r²SCAN gives ScAlO$_{3}$ (space group R3m, no. 160) an orientationally averaged effective hole mass (harmonic average) of 0.907 m_e.
RPBE gives LiReO4 (space group Fd-3m) an orientationally averaged effective hole mass (harmonic average) of 2.916 m_e.
optB88-vdW predicts that Cs$_{2}$AuInBr$_{6}$ (space group I4/mmm, no. 139) (remark: doubtful: the gap is so narrow that the bands may be inverted) has an orientationally averaged effective hole mass (harmonic average) of 0.577 m_e.
GGA-PBEsol gives Ba$_{3}$ZrTi$_{2}$O$_{9}$ (space group Amm2, no. 38) (remark: doubtful) an orientationally averaged effective hole mass (harmonic average) of 1.390 m_e.